DFT (r2SCAN) predicts that Sr2La10Ga10HfSiO36 (No. 143) has a crystal density of 7.15 g/cm^3, a signed distance to the hull of all other phases (positive above) of 32 meV per atom and a cohesive energy (E_coh) of 6.10 eV per atom.
DFT (r2SCAN) predicts that BiMg2InO6 (R3) has a crystal density of 6.61 g/cm^3, a signed distance to the hull of all other phases (positive above) of -4 meV per atom and a cohesive energy (E_coh) of 4.51 eV per atom.
DFT (r2SCAN) predicts that Hg7CdGa16O32 (P-43m) has a crystal density of 7.98 g/cm^3, a signed distance to the hull of all other phases (positive above) of 42 meV per atom and a cohesive energy (E_coh) of 4.11 eV per atom.
DFT (r2SCAN) predicts that Pa2HfSiN2 (No. 194) has a crystal density of 12.19 g/cm^3, a signed distance to the hull of all other phases (positive above) of 236 meV per atom, a cohesive energy (E_coh) of 6.80 eV per atom and a density of states at the Fermi energy of 0.65 per eV per atom.
DFT (r2SCAN) gives HfCoNi2Be2 (No. 65) a crystal density of 9.25 g/cm^3, a cohesive energy (E_coh) of 5.06 eV per atom and a density of states at the Fermi energy of 0.333 per eV per atom.
DFT (r2SCAN) predicts that YHfN2F (No. 164) has a crystal density of 8.11 g/cm^3, a signed distance to the hull of all other phases (positive above) of 90 meV per atom and a cohesive energy (E_coh) of 6.72 eV per atom.
DFT (r2SCAN) predicts that Hf6CoGe2 (P-62m) has a crystal density of 12.50 g/cm^3, a signed distance to the hull of all other phases (positive above) of 51 meV per atom, a cohesive energy (E_coh) of 6.15 eV per atom and a density of states at the Fermi energy of 0.87 per eV per atom.
DFT (r2SCAN) gives ZrIn2 (I41/amd) a crystal density of 8.02 g/cm^3, a signed distance to the hull of all other phases (positive above) of -13 meV per atom, a cohesive energy (E_coh) of 3.90 eV per atom and a density of states at the Fermi energy of 0.32 per eV per atom.
When BiFeO3 (R3c) is measured, the density is 8.39 g/cm³ (polycrystal, X-ray). r²SCAN+U predicts that BFO (No. 99) has a crystal density of 7.83 g/cm^3 and a signed distance to the hull of all other phases (positive above) of 19 meV per atom.
DFT (r2SCAN) predicts that Ti3Si (No. 82) has a crystal density of 4.38 g/cm^3, a signed distance to the hull of all other phases (positive above) of 23 meV per atom, a cohesive energy (E_coh) of 5.19 eV per atom and a density of states at the Fermi energy of 0.90 per eV per atom.
DFT (r2SCAN) predicts that Zr2Ta2SiB6 (P-6m2) has a crystal density of 8.74 g/cm^3, a cohesive energy (E_coh) of 7.14 eV per atom and a density of states at the Fermi energy of 0.197 per eV per atom.
As measured, Al2O3 (R-3c) has a density of 4 g/cm³ (corundum, ruby) and a cohesive energy of 6.342 eV per atom (hexagonal, 0 K). DFT (r2SCAN) predicts that alpha-aluminum oxide (No. 167) has a crystal density of 3.99 g/cm^3, a signed distance to the hull of all other phases (positive above) of -313 meV per atom and a cohesive energy (E_coh) of 6.45 eV per atom.
As measured, ZrB2 (P6/mmm) has a density of 6.12 g/cm³ (hexagonal) and a cohesive energy of 484.15 kcal/mol (derived from the formation enthalpy). DFT (r2SCAN) predicts that AlB2-type zirconium diboride has a crystal density of 6.07 g/cm^3, a cohesive energy (E_coh) of 7.09 eV per atom and a density of states at the Fermi energy of 0.092 per eV per atom.
In experiments on B4C (R-3m), the density is 2.5 g/cm³ (fibre) and the cohesive energy is 3020 kJ/mol, or 6.26 eV per atom. r²SCAN+rVV10 predicts that boron carbide (No. 8) has a crystal density of 2.55 g/cm^3, a signed distance to the hull of all other phases (positive above) of -44 meV per atom and a cohesive energy (E_coh) of 6.69 eV per atom.
DFT (r2SCAN) gives BaCuAlSi2S7 (No. 144) a crystal density of 3.18 g/cm^3 and a cohesive energy (E_coh) of 4.43 eV per atom.
DFT (r2SCAN) gives NH4Lu2Be2F11 (No. 173) a crystal density of 4.32 g/cm^3, a signed distance to the hull of all other phases (positive above) of 77 meV per atom and a cohesive energy (E_coh) of 5.03 eV per atom.
DFT (r2SCAN) predicts that ZnGaAlTiN4 (No. 7) has a crystal density of 4.83 g/cm^3, a signed distance to the hull of all other phases (positive above) of 26 meV per atom and a cohesive energy (E_coh) of 5.04 eV per atom.
DFT (r2SCAN) gives YMgPt (No. 189) a crystal density of 8.04 g/cm^3, a signed distance to the hull of all other phases (positive above) of 7 meV per atom, a cohesive energy (E_coh) of 4.85 eV per atom and a density of states at the Fermi energy of 0.78 per eV per atom.
DFT (r2SCAN) gives Hf7CuAl (No. 65) a crystal density of 12.23 g/cm^3, a signed distance to the hull of all other phases (positive above) of 36 meV per atom, a cohesive energy (E_coh) of 5.91 eV per atom and a density of states at the Fermi energy of 0.86 per eV per atom.
DFT (r2SCAN) predicts that Zn4SiP4 (No. 115) has a crystal density of 4.14 g/cm^3, a signed distance to the hull of all other phases (positive above) of 57 meV per atom, a cohesive energy (E_coh) of 2.95 eV per atom and a density of states at the Fermi energy of 0.01 per eV per atom.
DFT (r2SCAN) gives Sc2Mg2Pt (No. 139) a crystal density of 5.26 g/cm^3, a signed distance to the hull of all other phases (positive above) of 66 meV per atom, a cohesive energy (E_coh) of 3.99 eV per atom and a density of states at the Fermi energy of 0.46 per eV per atom.
DFT (r2SCAN) gives Pd4Al9O16 (No. 164) a crystal density of 5.36 g/cm^3, a signed distance to the hull of all other phases (positive above) of 83 meV per atom, a cohesive energy (E_coh) of 5.84 eV per atom and a density of states at the Fermi energy of 0.22 per eV per atom.
DFT (r2SCAN) predicts that Sc6Al2O (Fm-3m) has a crystal density of 3.28 g/cm^3, a signed distance to the hull of all other phases (positive above) of 40 meV per atom, a cohesive energy (E_coh) of 4.76 eV per atom and a density of states at the Fermi energy of 0.82 per eV per atom.
DFT (r2SCAN) predicts that ZrNb3V8B8C4 (No. 65) has a crystal density of 6.28 g/cm^3, a signed distance to the hull of all other phases (positive above) of 64 meV per atom, a cohesive energy (E_coh) of 6.73 eV per atom and a density of states at the Fermi energy of 0.50 per eV per atom.